First-principles data

[r2SCAN+rVV10] NaBiCuBr5 (C2/c): zz component of the Na electric-field-gradient tensor in its principal axis system = 0.79 ×10²¹ V/m², sodium electric field gradient (EFG) asymmetry parameter = 0.91, magnitude of e²qQ/h at the Na site = 1.98 MHz, position of the highest-frequency peak in the sodium NQR spectrum = 1.12 MHz, zz component of the Bi electric-field-gradient tensor in its principal axis system = 15.7 ×10²¹ V/m², bismuth electric field gradient (EFG) asymmetry parameter = 0.37
[r2SCAN meta-GGA] Al2Co3Mn (P-3m1): bulk modulus B0 = 189 GPa
[r2SCAN meta-GGA] Mo2RuB2 (Pnnm): 4d orbital population per Mo atom (occupied states) = 5.1, DOS-weighted average of E − EF over occupied Mo 4d states = -3.61 eV, 4d orbital population per Ru atom (occupied states) = 7.1, DOS-weighted average of E − EF over occupied Ru 4d states = -3.46 eV, 2p orbital population per B atom (occupied states) = 2.4, DOS-weighted average of E − EF over occupied B 2p states = -5.19 eV
[r2SCAN+U+rVV10 shifted to the HSE06 gap] MnRb2CsBr5 (I4/mcm): threshold energy for direct absorption of 1 per micrometer = 5.03 eV, calculated absorption onset energy minus bandgap = 0.11 eV, threshold energy for direct absorption of 10 per micrometer = 5.24 eV, optical absorption coefficient for vertical transitions at a wavelength of 589 nm = 0.00 per μm, ideal solar cell efficiency η (thickness L = 0.5 μm, direct absorption) = 0.0 %
[r2SCAN+rVV10] C10H16N4O5 (C2/c): first-neighbor distance r(H–O) = 0.98 Å, first-neighbor distance r(H–N) = 1.04 Å, first-neighbor distance r(C–H) = 1.08 Å, first-neighbor distance r(C–O) = 1.25 Å, smallest carbon–carbon separation d_min = 1.37 Å
[r2SCAN meta-GGA] Pu3CSb (Pm-3m): spectral position of the reflectivity minimum = 440 nm, dip reflectance = 36 %
[r2SCAN meta-GGA] Cu2HfTe2S (C2/m): average Bader charge of Cu = 0.19 e, average Bader charge of Hf = 1.92 e, average Bader charge of Te = -0.62 e, average Bader charge of S = -1.07 e
[r2SCAN+U+rVV10] MoTl2Br4Cl2 (C2/m): net spin moment = 0.00 μ_B/atom
[r2SCAN+U] Ni3O5B (P2/m) (remark: metallic, and in good metals electrons carry most of the heat): K/μ = 2.53, longitudinal speed of sound = 7.38 km/s, transverse elastic wave velocity vt = 3.76 km/s, Debye velocity = 4.21 km/s, Debye characteristic temperature = 600 K, minimum lattice thermal conductivity = 1.9 W/(m·K)
[r2SCAN meta-GGA] MgHfNi2Bi2 (I-42d): shear modulus = 57.7 GPa, modulus of elasticity in tension = 145 GPa, Poisson ratio (ν) = 0.26, crystallographic density Dx = 10.3 g/cc, bulk modulus (K) = 99.0 GPa, universal elastic anisotropy (AU) = 0.03
[r2SCAN meta-GGA] Mg2CaSrSi2 (P-3m1): Im ε_inter at ħω = 3 eV = 13, Im ε_inter at ħω = 5 eV = 6.5
[r2SCAN meta-GGA] NpZnPb2S5 (Cmc2_1): abs(m_spin) on Np (SOC) = 2.78 Bohr magnetons, total spin mag. moment incl. SO coupling = 2.87 μB per formula unit
[r2SCAN+rVV10] VRb4S4 (P4_2/nmc): magnetisation μ0M = 0.041 T
[r2SCAN meta-GGA] Pd2La3Ge4 (C2/m): ΔEf = -0.99 eV per atom
[r2SCAN+rVV10] Ba2N2S (C2/c): largest sphere-integrated spin magnetic moment = 0.24 Bohr magnetons, stabilization energy of the best altermagnetic state over the best competing magnetic state = -55 meV per magnetic atom
[r2SCAN meta-GGA] Pd5Pt6Ga (Immm): Fermi-level DOS projected onto Pd 4d orbitals (per eV per Pd atom) = 1.19, Fermi-level DOS projected onto Pt 5d orbitals (per eV per Pt atom) = 1.31, Fermi-level DOS projected onto Ga 4s orbitals (per eV per Ga atom) = 0.064, Fermi-level DOS projected onto Ga 4p orbitals (per eV per Ga atom) = 0.14
[r2SCAN+rVV10] CaRb2CsBr5 (Immm): electron density-of-states effective mass = 0.41 m_e, effective density of states at the conduction band edge at 300 K = 6.5e+18 cm⁻³, energy offset of the second conduction band from the first = 0.87 eV, mh = 2.0 m_e, mh* (DOS) = 7.7 m_e, effective density of states in the valence band at 300 K = 5.4e+20 cm⁻³
[r2SCAN+U] MnTi2P3O12 (R-3c): magnitude of e²qQ/h at the Ti site = 26.5 MHz, position of the highest-frequency peak in the titanium NQR spectrum = 5.69 MHz, zz component of the P electric-field-gradient tensor in its principal axis system = 0.85 ×10²¹ V/m², phosphorus electric field gradient (EFG) asymmetry parameter = 0.75
[r2SCAN meta-GGA] PdMgLaGe2 (I-4m2): zz component of the La electric-field-gradient tensor in its principal axis system = 3.67 ×10²¹ V/m², lanthanum electric field gradient (EFG) asymmetry parameter = 0.00, magnitude of e²qQ/h at the La site = 18.3 MHz, position of the highest-frequency peak in the lanthanum NQR spectrum = 3.92 MHz, zz component of the Mg electric-field-gradient tensor in its principal axis system = -0.46 ×10²¹ V/m², magnesium electric field gradient (EFG) asymmetry parameter = 0.00
[r2SCAN meta-GGA] In4RhNiSr2 (Amm2): volume per atom = 23.8 Å3/atom
[r2SCAN+U+rVV10] FrNiCl3 (P63/mmc): volume per atom = 26.9 Å3/atom
[r2SCAN+U] PuPtRa2O6 (Fm-3m): magnetisation μ0M = 0.30 T
[r2SCAN+U] CuEr2B4O10 (P2_1/c): 2p orbital population per O atom (occupied states) = 4.9, oxygen 2p band centre (filled states only, valence band top at zero) = -3.45 eV
[r2SCAN meta-GGA] GaSbO3 (Cc): 5p orbital population per Sb atom (occupied states) = 1.5, antimony 5p band centre (filled states only, valence band top at zero) = -3.82 eV, 2p orbital population per O atom (occupied states) = 5.0, oxygen 2p band centre (filled states only, valence band top at zero) = -3.50 eV